Computed values

Crystal & Space group & System & Theory & Remark & Surface energy [J/m2] \\
\hline
WPt3(100) surface & No. 59 & 9.1 Å slab & DFT (PBEsol) & - & 2.2 \\
NbSn2 & I4/mmm & (001) surface, 4.6 Å film & PET-OMat-S (machine-learned potential) & - & 0.8 \\
Li2CaI4(110) surface & No. 12 & 4.3 Å slab & SevenNet-0 (machine-learned potential) & - & 0.1 \\
LaCu2F6 & C2/m & (010) surface, 6.1 Å film & r2SCAN meta-GGA & - & 0.5 \\
VO2(R) & - & (100) surface plane, 11.3 Å slab & DFT (PBEsol) & - & 0.7 \\
ScAgZnAl(110) surface & No. 216 & 9.1 Å slab & SevenNet-0 (machine-learned potential) & - & 1.0 \\
TiPt3Si6(11-20) surface & No. 156 & 7.6 Å slab & DFT (PBEsol) & - & 1.4 \\
TaNbAu2(010) surface & No. 35 & 6.3 Å slab & r2SCAN meta-GGA & - & 1.9 \\
MgNbRuAl(110) surface & No. 216 & 13.3 Å slab & DFT (PBEsol) & - & 2.0 \\
Ca3Zn & Pnma & (100) surface, 11.8 Å film & DFT (PBEsol) & - & 0.6 \\
Co4NiCu2 & R-3m & (11-20) surface, 4.9 Å film & r2SCAN meta-GGA & doubtful: it includes the strain energy of another functional's geometry & 2.4 \\
BaCaSi(010) surface & No. 62 & 7.5 Å slab & r²SCAN+D3(BJ)-ATM & - & 0.8 \\
RuCo2Ni3Al6(100) surface & No. 10 & 6.0 Å slab & HSE06 hybrid DFT & doubtful: it includes the strain energy of another functional's geometry & 1.9 \\
KAgF6(11-20) surface & No. 166 & 7.7 Å slab & HSE06 hybrid DFT & - & 0.0 \\
Y2Sc4Sn3O2(101) surface & No. 139 & 4.3 Å slab & optB88-vdW & doubtful: it includes the strain energy of another functional's geometry & 1.3 \\
RhPdZnGa(110) surface & No. 216 & 17.0 Å slab & vdW-DF3-opt1 & doubtful: it includes the strain energy of another functional's geometry & 1.5 \\